Simulation summary

Compound & Symmetry & Method & vL (polycrystal) [km s⁻¹] & Polycrystalline transverse sound velocity [km s⁻¹] & Debye temperature (TD) derived from the elastic tensor [K] \\
\hline
Ca4HfTi3O12 & P21/c & r2SCAN, from the elastic constants & 8.23 & 4.73 & 691 \\
rhombohedral Ti6C5Sb & R3m & r2SCAN, from the elastic constants & 8.38 & 4.99 & 724 \\
triclinic Pd15CuBeBi7 & P1 & r2SCAN, from the elastic constants & 3.43 & 1.33 & 170 \\
orthorhombic CsAsSeS5 & Pmn2_1 & r2SCAN+rVV10, from the elastic constants & 2.34 & 1.08 & 117 \\
monoclinic ordered In0.8Al0.2N & Cm & r2SCAN, from the elastic constants & 6.11 & 3.20 & 435 \\
YPd & Pnma & r2SCAN, from the elastic constants & 4.16 & 1.94 & 230 \\
orthorhombic KTlLa4O4Te3 & Cmmm & r2SCAN, from the elastic constants & 3.27 & 1.76 & 182 \\
monoclinic Y2AlSi & P2_1/m & r2SCAN, from the elastic constants & 6.12 & 3.72 & 424 \\
half-Heusler NbCoGe & - & r2SCAN, from the elastic constants & 6.46 & 3.65 & 488 \\
orthorhombic Hf12Re5Os4Au5 & Cmmm & r2SCAN, from the elastic constants & 4.37 & 2.34 & 299 \\
hexagonal Zr3C2Te & P6_3/mmc & r2SCAN, from the elastic constants & 6.59 & 3.93 & 510 \\
monoclinic AgZn7Ta16O48 & C2/m & r2SCAN, from the elastic constants & 6.10 & 3.17 & 459 \\